Calculated properties

- Ta4NbV3C8 (space group Pmm2): HSE06 hybrid DFT average DOS within approximately ±0.4 eV of the Fermi level 0.322 states/eV per atom
- L12 TaRh3 (space group Pm-3m), Ru substituting for Ta, 1 in 8: r2SCAN meta-GGA average DOS within approximately ±0.4 eV of the Fermi level 0.720 states/eV per atom
- Hf4Ta2Al3C3 (space group C2/c): HSE12 average DOS within approximately ±0.4 eV of the Fermi level 0.240 states/eV per atom
- Ag3GeS4 (space group I-42m), Cl-for-S substitution, 1 in every 16 substituted: HSE06 hybrid DFT average DOS within approximately ±0.4 eV of the Fermi level 0.450 states/eV per atom
- FeAlGe (space group I4mm): DFT-LDA average DOS within approximately ±0.4 eV of the Fermi level 0.390 states/eV per atom, spin polarisation near the Fermi level 3.69 %, largest atomic spin magnetic moment 1.089 μB
- Pt2Al3 (space group P-3m1), Pb-for-Al substitution (11-fold site), 1 in every 27 substituted: DFT (PBEsol) average DOS within approximately ±0.4 eV of the Fermi level 0.186 states/eV per atom
- RhPtAl2 (space group Cmmm), neutral Pt vacancy, supercell size: 32 atoms: MS-PBEl average DOS within approximately ±0.4 eV of the Fermi level 0.305 states/eV per atom
- CuAl2-type Ta2Ni, Ge-for-Ni substitution, with 25% germanium: r2SCAN meta-GGA average DOS within approximately ±0.4 eV of the Fermi level 0.739 states/eV per atom